1. Ag2 Se2 Sr1 (space group P$\bar{3}$m1): r2SCAN+rVV10 rate of energy dissipation of a hot electron by POP scattering 0.541 eV/ps, polar optical phonon (POP) emission time τ$_{em}$ for hot electrons 22.9 fs, hot-carrier effective mass for electrons 0.166 m₀, hot-hole cooling rate due to polar phonons 1.343 eV/ps, hot-hole polar optical phonon emission time 9.2 fs, hot-hole effective mass 0.996 m₀
2. Br1 Cs1 F1 (space group P4/mmm): rev-vdW-DF2 net spin moment 0.0 Bohr magnetons per atom
3. β-ZrSi (space group Cmcm): r2SCAN+rVV10, from the optical spectrum Drude plasma energy ħω_p 3.70 eV
4. YSnSi (space group Cmcm): r²SCAN density 5.60 g/cc, energy above the convex hull of competing phases 41 meV/atom, cohesive energy (E$_{coh}$) 4.62 eV atom⁻¹, DOS(E$_{F}$) 0.40 per eV per atom
5. MoAlB MAB phase (space group Cmcm): r²SCAN planar-surface α$_{s}$ 53 %, LSPR quality factor −ε′/ε″ (λ = 532 nm) 0.00, reflectivity at 532 nm 46 %, daylight transmittance at a film thickness of 10 nm 24 %
6. B2 Pa1 W1 (space group Pnma): r²SCAN root mean square Fermi velocity 1.97 10⁵ m/s
7. barium carbodiimide (space group Pnnm): r2SCAN+rVV10 atomic volume 19 A^3/atom
8. NaSbO2 (space group P21): r²SCAN atomic volume 16 A^3/atom
9. Br4 Cl4 Ga1 P1 (space group P$\bar{4}$m2): r2SCAN+D4 net spin moment 0.0 Bohr magnetons per atom
10. Al2 As2 Mg1 S2 Se2 (space group P$\bar{3}$m1): HSE calculated min. direct gap 1.62 eV
11. CsScTe3 (space group Cmcm): r²SCAN E$_{f}$ -1.1 eV atom⁻¹
12. Pb1 Th2 (space group I4/mcm): anisotropic Eliashberg theory in PBEsol, with spin-orbit coupling superconducting critical temperature from the anisotropic Eliashberg equations with spin-orbit interaction 0.0 K
13. CaYRh4 (space group F-43m): GGA-PBEsol electron-phonon-coupling-weighted log-average phonon energy 15.5 meV, London penetration depth λ$_{L}$ in the clean limit 53 nm, coherence length ξ of the defect-free superconductor 957 nm, twice the first moment of the Eliashberg function α²F(ω) 120 meV²
14. AgBiS2 (space group C2/m): HSE calculated min. direct gap 1.67 eV
15. Al10SiO17 (space group P63mc): HSE electronic contribution to the dielectric constant 2.59, minimum optical phonon frequency at q = 0 37 cm^-1, highest zone-centre phonon wavenumber with the longitudinal-optical (LO) correction 1269 cm^-1
16. BiCl3 (space group Pnnm): HSE calculated energy band gap 3.8 eV